Simulation summary

Formula, System, Theory, Remark, Intrinsic coercive field from the path's steepest slope (forward) [MV/cm], Intrinsic coercive field from the path's steepest slope (backward) [MV/cm]
wurtzite-type AlN with magnesium substituted on 8.33% and titanium on 8.33% of the cation sites, "(0001) film, +2% biaxial strain, Al40Mg4Ti4N48 SQS cell, homogeneous polarization switching via the h-BN-like structure", DFT-r2SCAN, the same calculation in r2SCAN+rVV10 missed its lab check; real films switch at far lower fields, 21.3, 20.2
w-ZnO:Be with Be at 25% of cation sites, "(0001) film, +2% biaxial strain, Zn36Be12O48 SQS cell, homogeneous polarization switching via the h-BN-like structure", DFT-PBEsol, the same calculation in r2SCAN+rVV10 missed its lab check; real films switch at far lower fields, 24.9, 26.3
polar orthorhombic (Pca21) ZrO2 with In on 6.25% of the cation sites and compensating vacancies on 1.56% of the O sites, "(111) film at -2% biaxial strain, one quasi-random Zr30In2O63 cell, uniform polarization reversal with oxygen crossing the cation planes, through Pbcm", DFT (LDA), the same calculation in r2SCAN+rVV10 missed its lab check; real films switch at far lower fields, 17.6, 13.9
wurtzite-type AlN with calcium substituted on 8.33% and titanium on 8.33% of the cation sites, "(0001) film, +1% biaxial strain, Al40Ca4Ti4N48 SQS cell, homogeneous polarization switching via the h-BN-like structure", DFT-r2SCAN, the same calculation in r2SCAN+rVV10 missed its lab check; real films switch at far lower fields, 28.8, 27.7
Gd-doped polar orthorhombic HfO2 (Pca2₁) with Gd on 6.25% of cation sites and charge-compensating vacancies on 1.56% of O sites, "(111) film, -2% biaxial strain, Hf30Gd2O63 SQS cell, homogeneous polarization switching with polar and spacer layers interchanged", DFT-PBEsol, the same calculation in r2SCAN+rVV10 missed its lab check; real films switch at far lower fields, 6.9, 9.2
Al-doped polar orthorhombic Hf0.5Zr0.5O2 (Pca2₁) with Al on 6.25% of cation sites and charge-compensating vacancies on 1.56% of O sites, "biaxially strained (+1%) (001) film, single Hf15Zr15Al2O63 SQS, coherent polarization reversal, O-crossing path through Pbcm (cation planes traversed)", DFT-r2SCAN, the same calculation in r2SCAN+rVV10 missed its lab check; real films switch at far lower fields, 19.0, 16.3
Be-doped polar orthorhombic HfO2 (Pca2₁) with Be on 3.12% of cation sites and charge-compensating vacancies on 1.56% of O sites, "(001) film, -2% biaxial strain, Hf31BeO63 SQS cell, homogeneous polarization switching with polar and spacer layers interchanged", DFT-PBEsol, the same calculation in r2SCAN+rVV10 missed its lab check; real films switch at far lower fields, 13.8, 15.3
"Sc,V-codoped polar orthorhombic ZrO2 (Pca2₁) with 3.12% Sc and 3.12% V on the cation sites", "at zero stress, one Zr30ScVO64 SQS realization, spatially uniform switching, roles of polar and spacer layers exchanged", DFT (LDA), the same calculation in r2SCAN+rVV10 missed its lab check; real films switch at far lower fields, 8.8, 8.8
Ho-doped polar orthorhombic Hf0.5Zr0.5O2 (Pca2₁) with Ho on 6.25% of cation sites and charge-compensating vacancies on 1.56% of O sites, "at zero stress, one Hf15Zr15Ho2O63 SQS realization, spatially uniform switching, roles of polar and spacer layers exchanged", DFT-PBEsol, the same calculation in r2SCAN+rVV10 missed its lab check; real films switch at far lower fields, 10.1, 8.5
wurtzite-type AlN with magnesium substituted on 25% and germanium on 25% of the cation sites, "zero stress, one Al24Mg12Ge12N48 SQS supercell, coherent switching path through the planar layered-hexagonal structure", DFT-PBEsol, the same calculation in r2SCAN+rVV10 missed its lab check; real films switch at far lower fields, 29.8, 27.2
polar orthorhombic (Pca21) HfO2 with Ba on 3.12% of the cation sites and Nb on 6.25% of the cation sites, "stress-free, one quasi-random Hf29Nb2BaO64 cell, uniform polarization reversal through the tetragonal structure", r2SCAN+rVV10, this method missed its lab check; real films switch at far lower fields, 14.2, 14.1
polar orthorhombic (Pca21) HfO2 with Mg on 3.12% of the cation sites and Mo on 3.12% of the cation sites, "stress-free, one quasi-random Hf30MgMoO64 cell, uniform polarization reversal with the polar and spacer layers swapping roles", DFT (LDA), the same calculation in r2SCAN+rVV10 missed its lab check; another path to the same state is lower; real films switch at far lower fields, 17.2, 17.6